Relaxed structures from a DFT study of the reaction Ru(CO)4* → Ru(CO)3* + CO* on Al-terminated RuAl(100) precovered with 1.9 CH3CH(CH2)CH3 per nm²

They can include metastable forms and reference structures, such as a clean host or a free molecule. Learned potentials proposed many of the starting structures, and made any amorphous part.

A slab (Al48C8H18Ru36), relaxed in rev-vdW-DF2 with the first 48 atoms held:
110
Lattice="10.7907 0 0 -4.1503 9.9606 0 0 0 27.5" pbc="T T F"
Al 0 0 6
Al 4.15 0.83 6
Al 8.3 1.66 6
Al 1.66 2.49 6
Al 5.81 3.32 6
Al -0.83 4.15 6
Al 3.32 4.98 6
Al 7.471 5.81 6
Al 0.83 6.64 6
Al 4.98 7.471 6
Al -1.66 8.3 6
Al 2.49 9.131 6
Ru 2.075 0.415 7.496
Ru 6.225 1.245 7.496
Ru -0.415 2.075 7.496
Ru 3.735 2.905 7.496
Ru 7.886 3.735 7.496
Ru 1.245 4.565 7.496
Ru 5.395 5.395 7.496
Ru -1.245 6.225 7.496
Ru 2.905 7.056 7.496
Ru 7.055 7.886 7.496
Ru 0.415 8.716 7.496
Ru 4.565 9.546 7.496
Al 0 0 8.993
Al 4.15 0.83 8.993
Al 8.3 1.66 8.993
Al 1.66 2.49 8.993
Al 5.81 3.32 8.993
Al -0.83 4.15 8.993
Al 3.32 4.98 8.993
Al 7.471 5.81 8.993
Al 0.83 6.64 8.993
Al 4.98 7.471 8.993
Al -1.66 8.3 8.993
Al 2.49 9.131 8.993
Ru 2.075 0.415 10.489
Ru 6.225 1.245 10.489
Ru -0.415 2.075 10.489
Ru 3.735 2.905 10.489
Ru 7.886 3.735 10.489
Ru 1.245 4.565 10.489
Ru 5.395 5.395 10.489
Ru -1.245 6.225 10.489
Ru 2.905 7.056 10.489
Ru 7.055 7.886 10.489
Ru 0.415 8.716 10.489
Ru 4.565 9.546 10.489
Al 0.007 0.003 11.969
Al 4.154 0.817 11.996
Al 8.291 1.656 11.972
Al 1.657 2.502 11.976
Al 5.807 3.314 11.968
Al -0.826 4.154 11.972
Al 3.319 4.972 11.974
Al 7.484 5.813 11.97
Al 0.828 6.65 11.997
Al 4.968 7.469 11.969
Al -1.654 8.303 11.975
Al 2.488 9.127 11.98
Ru 2.092 0.431 13.523
Ru 6.203 1.237 13.537
Ru -0.424 2.075 13.523
Ru 3.739 2.874 13.525
Ru 7.885 3.735 13.512
Ru 1.237 4.594 13.535
Ru 5.406 5.396 13.516
Ru -1.217 6.231 13.54
Ru 2.881 7.043 13.534
Ru 7.047 7.883 13.515
Ru 0.42 8.713 13.548
Ru 4.572 9.547 13.524
Al 0.026 0.005 14.787
Al 8.278 1.656 14.791
Al 1.655 2.514 14.798
Al 5.804 3.316 14.785
Al -0.828 4.153 14.795
Al 3.324 4.953 14.768
Al 7.494 5.814 14.788
Al 4.958 7.465 14.78
Al -1.659 8.312 14.769
Al 2.486 9.126 14.803
Al 4.141 0.814 15.072
Al 0.841 6.661 15.111
H 2.152 2.098 16.811
C 3.907 0.818 17.087
H 3.539 6.489 17.127
C 0.791 6.726 17.142
H 2.008 8.522 17.237
H -0.474 9.729 17.345
H -0.232 7.073 17.392
H 0.853 5.696 17.548
H 4.875 1.037 17.574
H 4.058 3.532 17.559
C 2.824 1.736 17.659
C 1.813 7.614 17.87
H 1.405 0.151 18.13
C 3.152 6.906 18.073
C 3.401 3.007 18.275
H 3.917 7.587 18.48
C 1.868 1.025 18.617
H 2.608 3.705 18.586
H 3.035 6.067 18.779
H 1.062 1.694 18.963
H 0.355 8.678 19.109
H 4.008 2.756 19.16
C 1.3 8.127 19.221
H 2.418 0.662 19.5
H 2.031 8.796 19.705
H 1.118 7.276 19.897
